With HSE, we obtain for YRuCo2Ga4 (R-3m) a density of states within about 0.2 eV of the Fermi level of 0.291 states/eV per atom.
Calculations on Zn₃Au₂ (Fdd2) with r²SCAN+D4 yield a density of states within about 0.2 eV of the Fermi level of 0.237 states/eV per atom.
Calculations on a (100) slab of SnRuCa (P4/nmm) (film 6.8 angstroms in thickness) with r²SCAN yield a density of states within about 0.2 eV of the Fermi level of 0.683 states/eV per atom.
With GGA-PBEsol, we obtain for GaHf₄AsN₂ (P6̄m2) a density of states within about 0.2 eV of the Fermi level of 0.323 states/eV per atom, a shear modulus (Hill average) of 108.0 GPa, a Young's modulus (Hill average) of 269.2 GPa, an elastic constant C11 of 291.3 GPa, an elastic constant C12 of 103.0 GPa and an elastic constant C13 of 125.1 GPa.
Calculations on SnPtRuSc (I4̄m2) with r²SCAN yield a density of states within about 0.2 eV of the Fermi level of 0.251 states/eV per atom and a mean Fermi velocity of 7.777 10⁵ m/s.
With r²SCAN, we obtain for a (110) slab of AgAuScY (thickness of about 10 Å, with substitution of the outermost Ag by Cu) a density of states within about 0.2 eV of the Fermi level of 0.869 states/eV per atom.
With rMS-RPBEl, we obtain for the (100) surface of Mg5Zr4 (I4/mmm) (9.8 Å film) (remark: doubtful) a density of states within about 0.2 eV of the Fermi level of 0.702 states/eV per atom.
With rMS-RPBEl, we obtain for LaO2 (P-1) a density of states within about 0.2 eV of the Fermi level of 0.767 states/eV per atom.
With HSE, we obtain for a (101) slab of Al₂Co₃W (P4/mmm) (film 5.3 angstroms in thickness) a density of states within about 0.2 eV of the Fermi level of 0.288 states/eV per atom.
With r²SCAN+D3(BJ)-ATM, we obtain for TiSiSb (P4/nmm) a density of states within about 0.2 eV of the Fermi level of 0.422 states/eV per atom.
With GGA-PBEsol, we obtain for a (110) slab of GaCuPdHf (F4̄3m) (film 6.6 angstroms in thickness) a density of states within about 0.2 eV of the Fermi level of 0.604 states/eV per atom.
With HSE, we obtain for Ti2RhSi2 (C2/m) a density of states within about 0.2 eV of the Fermi level of 0.434 states/eV per atom.
With HISS, we obtain for a (001) slab of Au₄La (I4/mmm) (film 7.2 angstroms in thickness) a density of states within about 0.2 eV of the Fermi level of 0.349 states/eV per atom.
Calculations on Pt₅MoV₄ (P4/mmm) with HSE yield a density of states within about 0.2 eV of the Fermi level of 0.466 states/eV per atom.
With HSE, we obtain for a (101̄0) slab of InAg₃Mg₂ (P3̄m1) (film 16.2 angstroms in thickness) a density of states within about 0.2 eV of the Fermi level of 0.257 states/eV per atom.
Calculations on a (110) slab of ZnSr₂Ba₂ (I4/mmm) (film 8.7 angstroms in thickness) with HSE yield a density of states within about 0.2 eV of the Fermi level of 1.056 states/eV per atom.
With GGA-PBEsol, we obtain for a (010) slab of NiLa₂Sb (Pnma) (film 11.2 angstroms in thickness) a density of states within about 0.2 eV of the Fermi level of 0.889 states/eV per atom.
Calculations on a (100) slab of NiNbAs (Pnma) (film 6.2 angstroms in thickness) with GGA-PBEsol yield a density of states within about 0.2 eV of the Fermi level of 0.787 states/eV per atom.
With HSE03, we obtain for a (100) slab of PtCo₂ (Pnma) (film 7.7 angstroms in thickness) (remark: doubtful: the cells may be in different spin or electronic states, so their differences needn't come from the stated change) a density of states within about 0.2 eV of the Fermi level of 0.376 states/eV per atom, a spin polarisation near the Fermi level of -32.40 % and a largest spin moment on one atom of 2.316 μB.
With rMS-RPBEl, we obtain for the (001) surface of ZrNiSi (I4/mmm) (19.4 Å film) a density of states within about 0.2 eV of the Fermi level of 0.677 states/eV per atom.
With r²SCAN, we obtain for a (110) slab of InPdTiZr (P4mm) (film 10.6 angstroms in thickness) a density of states within about 0.2 eV of the Fermi level of 0.876 states/eV per atom.
With BEEF-vdW, we obtain for a (112̄0) slab of Al₂NiTi (P3m1) (film 9.8 angstroms in thickness) a density of states within about 0.2 eV of the Fermi level of 0.814 states/eV per atom.
With AM05, we obtain for a (112̄0) slab of ZnLaSi (P6̄m2) (film 23.0 angstroms in thickness) a density of states within about 0.2 eV of the Fermi level of 0.815 states/eV per atom.
Calculations on Cs2BiF6 (Fm-3m) with HSEsol (remark: doubtful: the average over energy may be far from the value at the Fermi level itself, and can even change the other way) yield a density of states within about 0.2 eV of the Fermi level of 0.523 states/eV per atom.
With r²SCAN, we obtain for a (110) film of Pd2InAl (about 9 Å thick, with Hf for the outermost Al) a density of states within about 0.2 eV of the Fermi level of 0.559 states/eV per atom.
Calculations on Ta4W5Mo (P4/mmm) with GGA-PBEsol yield a density of states within about 0.2 eV of the Fermi level of 0.512 states/eV per atom, a shear modulus (Hill average) of 103.1 GPa, a Young's modulus (Hill average) of 274.6 GPa, an elastic constant C11 of 432.1 GPa, an elastic constant C12 of 205.3 GPa and an elastic constant C13 of 183.5 GPa.
With TASK, we obtain for the (110) surface of AuCu2Zn (Pmm2) (10.8 Å film) a density of states within about 0.2 eV of the Fermi level of 0.304 states/eV per atom.
Calculations on a (100) slab of W₈Nb (thickness of about 10 Å, with substitution of the outermost W by Mo) with vdW-DF-C09 (remark: doubtful) yield a density of states within about 0.2 eV of the Fermi level of 0.907 states/eV per atom.
With PBEsol+D3(BJ), we obtain for In₂Sb₂Se₃Te₃ (P1) a density of states within about 0.2 eV of the Fermi level of 0.277 states/eV per atom.
With r²SCAN+SOC, we obtain for the (010) surface of LaIrAl (Pnma) (6.4 Å film) a density of states within about 0.2 eV of the Fermi level of 0.540 states/eV per atom.
With HSE, we obtain for a (101) slab of NiTi₂ (I4/mmm) (film 14.2 angstroms in thickness) a density of states within about 0.2 eV of the Fermi level of 0.642 states/eV per atom.
Calculations on a (010) slab of ZnFe₅ (Cmmm) (film 5.9 angstroms in thickness) with r²SCAN yield a density of states within about 0.2 eV of the Fermi level of 0.745 states/eV per atom, a spin polarisation near the Fermi level of -64.93 % and a largest spin moment on one atom of 2.912 μB.